DFT results

| crystal | space group | system | theory | remark | result |
|---|---|---|---|---|---|
| clean Ru(0001) surface | - | reaction C4H11OSi* + H2O → SiMe3(OMe) + OH* at a full inhibitor layer of methoxytrimethylsilane (bound by SiMe3(OMe) → SiC4H11O* + ½ H2; 2.5 per nm²), cell footprint 1.57 nm² | r²SCAN+rVV10 | some of the layer's molecules broke further as it was packed | Bader charge of the reacting C atom at the transition state -1.16 e; Bader charge of the reacting H atom at the transition state 0.47 e |
| amorphous In-Ga-Zn oxide (In:Ga:Zn = 10:1:1) | - | O atom (neighbours Ga at 1.83 Å (which has 4 O), In at 2.11 Å (5 O), In at 2.14 Å (6 O)), defect-free, quenched sample 4, 1 eV broadening, energy scale calibrated to ZnO's measured peak | r²SCAN with half a core hole | such values missed their lab check; a learned potential made the glass | onset of the O K-edge absorption (where the cross-section reaches 0.25 Mb) 531.74 eV; centroid of the O K-edge absorption (over 528 to 548 eV) 538.63 eV; peak energy of the O K-edge absorption (1st of 3 peaks) 534.2 eV; peak energy of the O K-edge absorption (2nd of 3 peaks) 536.7 eV; peak energy of the O K-edge absorption (3rd of 3 peaks) 539.8 eV |
| C2H2(ads) → 2 CH(ads) on Rh(111) with 15.9 preadsorbed Si atoms per nm² | - | 1.01 nm² of surface per periodic cell | harmonic transition-state theory on r²SCAN+rVV10//rev-vdW-DF2 | the same calculation in rev-vdW-DF2 missed its lab check on clean surfaces' barriers; the slab's lower magnetic state isn't used | log10 of the forward rate constant in s⁻¹ (200 °C) 2.9; log10 of the forward rate constant in s⁻¹ (300 °C) 4.7; log10 of the forward rate constant in s⁻¹ (400 °C) 5.9; log10 of the backward rate constant in s⁻¹ (300 °C, per site at unit coverages) -0.8; log10 of the reaction probability per collision from the gas (300 °C) 0.0 |
| Ru_i in a-C:H with 36 at.% H | - | charge state +2, averaged over the lowest-energy site in each cell | r2SCAN | this method missed its lab check; the glass is a bond-switching model | distance from Ru to its nearest atom 2.02 Å |
| diamond cubic silicon | #227 | C–As complex (C_i–As_Si), most favourable atomic arrangement for each defect charge | HSE06 | - | change in formation energy at a hydrostatic volume change of -1.5% (charge -1, Fermi level at the valence band top) 60 meV; change in formation energy at a hydrostatic volume change of +1.5% (charge -1, Fermi level at the valence band top) -61 meV; change in formation energy at -2% biaxial strain in the (001) plane in the most favourable orientation (charge -1, Fermi level at the valence band top) -423 meV; change in formation energy at +2% biaxial strain in the (001) plane in the most favourable orientation (charge -1, Fermi level at the valence band top) -477 meV; change in formation energy at -1% strain under uniaxial stress along [110] in the most favourable orientation (charge -1, Fermi level at the valence band top) -186 meV; change in formation energy at +1% strain under uniaxial stress along [110] in the most favourable orientation (charge -1, Fermi level at the valence band top) -132 meV |
| O* on Ir(111) with 7.4 pre-adsorbed O* per nm² | - | 1.61 nm² of surface per periodic cell | RPBE//rev-vdW-DF2 | the same calculation in rev-vdW-DF2 missed its lab check on clean surfaces; the clean surface's cell may differ in width | change in adsorption energy from the clean surface (positive if weaker) 0.74 eV |
| hexagonal aluminum nitride (AlN) | #186 | substitutional Si solute on the N site at the (0001) growth fault (I1), defect charge of -1 | r2SCAN | not checked against measurements | segregation energy (on the site nearest the fault plane, negative if bound, from the side of the polar fault on which the guest's energy is lower) -0.232 eV |
| rhombohedral indium gallium zinc oxide (ZnInGaO4) | #160 | Sb on the Ga site, ordered structure, neutral defects at 1 × 10²⁰ cm⁻³, 300 K, RTA | HSE06 (partly with r²SCAN force constants) + T-matrix and Boltzmann transport | the same calculation in r2SCAN missed its lab check; the real, disordered material conducts heat much less well | phonon frequency (below which 50% of the heat is carried) 1.3 THz; phonon mean free path (below which 50% of the heat is carried) 150 nm |
| clean Mo(110) surface | - | reaction Mo(CO)6 → Mo(CO)6* (between the inhibitors) at a full inhibitor layer of (dimethylamino)trimethylsilane (bound by SiMe3(NMe2) → SiC5H14N* + ½ H2; 2.0 per nm²), cell footprint 1.54 nm² | rev-vdW-DF2//r²SCAN+rVV10 | not checked against measurements; its electronic state is in doubt; the inhibitors move aside, over an unknown barrier; the top may be a constrained point on the way into the layer | activation barrier (from the adsorbed state) 0.84 eV |
| alpha-alumina | - | H–C complex (H_i–C_O), charge +3, C1 symmetry, local vibrational mode: the highest of 4, mainly a stretch of C-H | HSE06 at r²SCAN's lattice | - | harmonic wavenumber 3345 cm-1 |
| tetragonal Lu1 Os2 Si2 | #139 | - | r²SCAN + SOC + Boltzmann transport | the same calculation in r2SCAN missed its lab check | phonon-limited resistivity at 673 K (along a) 64.7 μΩ cm; phonon-limited resistivity at 673 K (along c) 53.2 μΩ cm; phonon-limited resistivity at 673 K (averaged over directions) 60.4 μΩ cm |
| the reaction MoO2Br2* + SiCl3* → MoO2Br* + SiBrCl3* on Si-terminated Mo3Si(110) | - | - | r²SCAN+rVV10//rev-vdW-DF2 | this method puts whole depositions too far uphill; an adsorbed state has a lower form, perhaps behind a barrier | reaction energy (each species adsorbed separately) 1.30 eV |
| nitrogen–phosphorus neutral-atom pair in isolation | - | energies in the center-of-mass system, classical scattering by the repulsive branch of the lowest state identified | scalar-relativistic r²SCAN | not checked against measurements | momentum-transfer cross section (at 100 eV) 2.01 Å²; momentum-transfer cross section (at 300 eV) 1.04 Å²; momentum-transfer cross section (at 1000 eV) 0.428 Å²; momentum-transfer cross section (at 3000 eV) 0.165 Å² |
| homonuclear pair of neutral silver atoms in isolation | - | lowest electronic state found, interaction energy divided by the bare nuclear Coulomb repulsion | scalar-relativistic r²SCAN | not checked against measurements | screening function (0.35 Å apart) 0.0947; screening function (0.4 Å apart) 0.0744; screening function (0.45 Å apart) 0.0602; screening function (0.5 Å apart) 0.0496; screening function (0.6 Å apart) 0.0340; screening function (0.7 Å apart) 0.0226 |
| Ge in place of one Si atom 5.1 Å below the Si-terminated PtSi(011) surface | - | axes b < a < c | BEEF-vdW on rescaled rev-vdW-DF2 geometries | the same calculation in rev-vdW-DF2 missed its lab check on pure metals | substitution energy (Ge taken from solid Ge, Si returned to solid Si) 0.46 eV |
| 4H-silicon carbide | - | Ag_i migration, path: the lowest for long-range travel within one plane, charge +1 | PBEsol | a rival form or path lies close; not checked against measurements | migration volume (positive if pressure raises the barrier) 1.6 Å³; slope of the migration barrier with tensile biaxial strain in the (001) plane 61 meV/%; slope of the migration barrier with tensile strain under uniaxial stress along [100] (minimum over orientations) 13 meV/%; slope of the migration barrier with tensile strain under uniaxial stress along [100] (maximum over orientations) 44 meV/% |
| orthorhombic yttrium monosilicide (YSi) | #63 | ideal stoichiometry | PBEsol + transition-state theory with r²SCAN vibrations | the same calculation in r2SCAN missed its lab check on diffusion in compounds; a lower path may exist | Arrhenius activation energy at 300 °C of the net-transport (not tracer) diffusivity of Si (along b) 4.16 eV; log10 of the net-transport (not tracer) diffusivity of Si in cm²/s at 100 °C (along b) -56.0; log10 of the net-transport (not tracer) diffusivity of Si in cm²/s at 300 °C (along b) -36.3; log10 of the net-transport (not tracer) diffusivity of Si in cm²/s at 400 °C (along b) -30.9 |
| gaseous FeOBr | - | name: bromooxoiron | ωB97X-D3(BJ) | - | harmonic wavenumber (mode 1 of 4 in ascending order) 67 cm-1; harmonic wavenumber (mode 2 of 4 in ascending order) 68 cm-1; harmonic wavenumber (mode 3 of 4 in ascending order) 307 cm-1; harmonic wavenumber (mode 4 of 4 in ascending order) 921 cm-1 |
| gas-phase dissociation Ni(NMe2)2 → Ni(NMe2) + NMe2 | - | - | r²SCAN-D4//ωB97X-D3(BJ) | not checked against measurements; a ground state's spin is unsure | bond dissociation energy at 0 K 2.92 eV |
| hydroxylated rutile SnO2(110), with 4.7 terminal OH and 4.7 bridging OH per nm² | - | surface O atom (bonded to H and 2 Sn; donating an H bond to O; 0.7 Å below the surface's top heavy atom; one of 6 alike) | PBEsol ΔSCF on r²SCAN+rVV10 geometries | its lab check passed, but had no case like this | core-level O 1s binding energy (from the vacuum level, calibrated to one measured line) 537.14 eV; core-level O 1s binding-energy shift (relative to the substrate's own line) 1.20 eV |
| amorphous In-Zn mixed oxide with a molar In-to-Zn ratio of 1:3 | - | In atom (bonded to 5 O; 3.81 Å from the defect) at interstitial H (charge +1; as a hydroxyl; nearest metals Zn at 2.5 Å, In at 2.6 Å, Zn at 2.6 Å, Zn at 2.6 Å and Zn at 2.6 Å) | LAK on r²SCAN geometries | such values missed their lab check, which had only other elements; a learned potential made the glass | quadrupole coupling C_Q of ¹¹⁵In 122 MHz |
| potassium–ruthenium neutral-atom pair in isolation | - | lowest electronic state found, relative to the separated-atom limit | scalar-relativistic r²SCAN | not checked against measurements | interaction energy (0.25 Å apart) 8844.6 eV; interaction energy (0.3 Å apart) 5878.6 eV; interaction energy (0.35 Å apart) 4044.1 eV; interaction energy (0.4 Å apart) 2804.8 eV; interaction energy (0.45 Å apart) 2012.4 eV; interaction energy (0.5 Å apart) 1484.3 eV |
| amorphous In-Ga-Zn oxide (In:Ga:Zn = 2:1:3) | - | O atom (bonded to 2 In and 1 Zn; to 3 In and 1 Zn without the defect; 3.13 Å from the defect) at an O vacancy (charge 0; the missing O was bonded to 2 In and 2 Zn; nearest metals Zn at 1.6 Å, In at 1.7 Å, In at 2.4 Å, Zn at 2.4 Å and Zn at 3.7 Å) | HSE06 on r²SCAN geometries | such values missed their lab check; a learned potential made the glass | quadrupole coupling C_Q of ¹⁷O -5.11 MHz |
| wurtzite-structure GaN containing 12.5 at.% calcium and 12.5 at.% zirconium relative to total cations | - | zero stress, one Ga36Ca6Zr6N48 special quasirandom structure (SQS), single-domain | LDA | the same calculation in r2SCAN+rVV10 missed its lab check | piezoelectric constant d33 10.5 pm/V; piezoelectric constant d31 -4.3 pm/V; piezoelectric constant d15 -4.2 pm/V; piezoelectric constant d33,f of a clamped film (along c) 6.38 pm/V |